Computed values

amorphous SiBOxNy (Si:B = 82:18, O:N = 69:31)
functional: r2SCAN meta-GGA
remark: a learned potential made the glass
total dielectric constant (electronic + ionic): 4.804

amorphous Ge0.32Si0.26Ti0.22Ta0.2O2.1
functional: r2SCAN meta-GGA
remark: a learned potential made the glass
total dielectric constant (electronic + ionic): 9.256

amorphous Hf0.7Mg0.24Lu0.06O1.73
functional: r2SCAN meta-GGA
remark: a learned potential made the glass
total dielectric constant (electronic + ionic): 17.851

amorphous HfLaAlOxNy (Hf:La:Al = 50:39:11, O:N = 87:13)
functional: r2SCAN+rVV10
remark: a learned potential made the glass
clamped-ion relative permittivity: 4.50
static dielectric constant (electronic + ionic): 23.7

amorphous Si0.23Sb0.05Te0.1S0.62
functional: r2SCAN+rVV10
remark: a learned potential made the glass; this method failed its lab check; its conductivities tend to be low
harmonic Allen-Feldman heat conductivity at room temperature: 0.168 W m-1 K-1
thermal diffusivity D at room temperature: 0.137 mm²/s

amorphous Ge0.13Si0.12Se0.75
functional: a learned potential
volumetric mass density: 3.585 g/cm³
atomic density: 29.967 atoms/nm³
⟨CN⟩: 2.504

amorphous Mg0.43Al0.3Si0.27O1.42
functional: HSE06 hybrid DFT
remark: a learned potential made the glass
theoretical gap with tail states: 5.097 eV

amorphous B0.45Si0.32P0.23O1.89
functional: r2SCAN+rVV10
remark: a learned potential made the glass; the cells have voids; this method failed its lab check; its conductivities tend to be low
thermal conductivity at 600 K from Allen-Feldman theory: 0.899 W m-1 K-1

amorphous Hf0.55Nb0.45O2.225
functional: r2SCAN+rVV10
remark: a learned potential made the glass
harmonic heat capacity at 500 K: 0.406 J g⁻¹ K⁻¹
harmonic heat capacity at 600 K: 0.420 J g⁻¹ K⁻¹

amorphous Fe51Co34Ta15
functional: r2SCAN meta-GGA
remark: a learned potential made the glass; some cells are partly ordered; this method failed its lab check
lattice thermal conductivity κ_L at room temperature: 0.71 W m-1 K-1

amorphous AlSiYOxNy (Al:Si:Y = 75:16:9, O:N = 61:39)
functional: r2SCAN+rVV10
remark: a learned potential made the glass
k_min(300 K) in the Cahill-Pohl model: 1.4 W m-1 K-1
high-temperature limit of the Cahill-Pohl minimum thermal conductivity: 1.9 W m-1 K-1
longitudinal acoustic velocity: 8.19 km/s
shear sound velocity: 4.55 km/s

amorphous La–Al–O (20 at.% La, 20 at.% Al and 60 at.% O), Al-site Co
functional: HSE06 hybrid DFT
remark: this method missed its lab check; a learned potential made the glass; only 2 of 6 sites gave a value
σ[ε_vert(-1→-2) − E_VBM] over sites: 0.01 eV

melt-quenched amorphous SnO2-In2O3-Al2O3 (molar ratio 65.8:20.8:13.4)
functional: r2SCAN+rVV10
remark: a learned potential made the glass; this method failed its lab check; its conductivities tend to be low
thermal conductivity at 100 K from Allen-Feldman theory: 0.414 W m-1 K-1
thermal conductivity at 150 K from Allen-Feldman theory: 0.559 W m-1 K-1
thermal conductivity at 200 K from Allen-Feldman theory: 0.662 W m-1 K-1
thermal conductivity at 250 K from Allen-Feldman theory: 0.735 W m-1 K-1
thermal conductivity at 400 K from Allen-Feldman theory: 0.852 W m-1 K-1
thermal conductivity at 500 K from Allen-Feldman theory: 0.888 W m-1 K-1

amorphous Ta–O (28.6 at.% Ta and 71.4 at.% O), Ta-site Fe, mean over sites
functional: HSE06 hybrid DFT
remark: this method failed its lab check; a learned potential made the glass; the carrier often lies away from the defect
charge-state transition level (-3/-4) referenced to the VBM: 4.82 eV
charge-state transition level (-3/-4) under the CBM: 0.06 eV

amorphous Zn56Ge24In20 oxide
functional: r2SCAN+rVV10
remark: a learned potential made the glass
harmonic heat capacity at 100 K: 0.213 J g⁻¹ K⁻¹
harmonic heat capacity at 150 K: 0.303 J g⁻¹ K⁻¹
harmonic heat capacity at 200 K: 0.371 J g⁻¹ K⁻¹
harmonic heat capacity at 250 K: 0.421 J g⁻¹ K⁻¹
harmonic heat capacity at room temperature: 0.458 J g⁻¹ K⁻¹
harmonic heat capacity at 400 K: 0.506 J g⁻¹ K⁻¹

amorphous Ge27As23Se31S19
functional: r2SCAN+rVV10
remark: a learned potential made the glass
average Z*(As): 0.48 e
average Z*(Ge): 2.29 e
average Z*(S): -1.68 e
average Z*(Se): -1.34 e